Simulation summary

Task: estimate the r²SCAN result for trigonal tantalum platinum carbide Ta<sub>2</sub>Pt<sub>2</sub>C (P-3m1, No. 164).
Answer: shear modulus 41 GPa and Young's modulus 116 GPa

Q: What does r²SCAN give for trigonal lithium platinum titanium oxide Li<sub>2</sub>Pt<sub>2</sub>Ti<sub>2</sub>O<sub>9</sub> (P-3c1, No. 165)?
A: The shear modulus is 48 GPa and the Young's modulus is 128 GPa.

Task: estimate the r²SCAN+rVV10 result for tetragonal calcium magnesium cadmium sulfide Ca<sub>2</sub>MgCdS<sub>4</sub> (P4/mmm, No. 123).
Answer: shear modulus 44 GPa and Young's modulus 110 GPa

Q: What does r²SCAN give for orthorhombic BaGe<sub>4</sub>O<sub>9</sub> (Pca2<sub>1</sub>, No. 29)?
A: The shear modulus is 49 GPa and the Young's modulus is 126 GPa.

Q: What does r²SCAN give for AgCr2F7 (Imma)?
A: The shear modulus is 34 GPa and the Young's modulus is 82 GPa.

Q: What does r²SCAN+U give for schafarzikite-type NiSb<sub>2</sub>O<sub>4</sub>?
A: The shear modulus is 22 GPa and the Young's modulus is 59 GPa.

Q: What does r²SCAN give for orthorhombic silver gallium telluride Ag<sub>3</sub>Ga<sub>2</sub>Te<sub>5</sub> (Imm2, No. 44)?
A: The shear modulus is 13 GPa and the Young's modulus is 36 GPa.

Task: estimate the GGA-PBEsol result for monoclinic BeRb<sub>2</sub>SiTe<sub>2</sub>Se<sub>2</sub> (C2/c, No. 15).
Answer: shear modulus 7 GPa and Young's modulus 17 GPa

Q: What does r²SCAN give for monoclinic Zr<sub>5</sub>O<sub>2</sub>N<sub>5</sub> (C2/m, No. 12)?
A: The shear modulus is 128 GPa and the Young's modulus is 326 GPa.

Q: What does r²SCAN+rVV10 give for hexagonal Ni<sub>6</sub>P<sub>2</sub>S (P-62m, No. 189)?
A: The shear modulus is 14 GPa and the Young's modulus is 42 GPa.

Q: What does r²SCAN+rVV10 give for tetragonal intermetallic K<sub>2</sub>Pt (I4/mcm, No. 140)?
A: The shear modulus is 10 GPa and the Young's modulus is 26 GPa.

Task: estimate the r²SCAN+rVV10 result for orthorhombic BiSb<sub>3</sub>S<sub>6</sub> (Pmc2<sub>1</sub>, No. 26).
Answer: shear modulus 18 GPa and Young's modulus 46 GPa

Task: estimate the r²SCAN result for TcSn15Ge32Si16 (P-4).
Answer: shear modulus 47 GPa and Young's modulus 114 GPa

Task: estimate the r²SCAN result for KAsF6 (R-3m).
Answer: shear modulus 10 GPa and Young's modulus 26 GPa

Task: estimate the r²SCAN result for tetragonal Fe<sub>5</sub>Si<sub>2</sub>Te<sub>2</sub> (P4<sub>2</sub>/m, No. 84).
Answer: shear modulus 29 GPa and Young's modulus 76 GPa

Q: What does r²SCAN give for monoclinic chromium titanium oxide CrTiO<sub>5</sub> (Cc, No. 9)?
A: The shear modulus is 34 GPa and the Young's modulus is 80 GPa.